Crystal	Space group	Case	Method	Remark	Density of states N(E) averaged over approximately EF ± 0.4 eV [states/eV per atom]
MgZnBiSbN4	I-4m2	-	DFT-r2SCAN	-	0.165
trigonal MgAuGa	P31m, no. 157	-	DFT (LDA)	-	0.292
TaNbC2	P-6m2	neutral Nb vacancy, 32-atom cell	DFT (LDA)	doubtful	0.358
trigonal ordered Sn0.5Ge0.5Se2	P-3m1, no. 164	-	PBE+D3(BJ)	-	0.271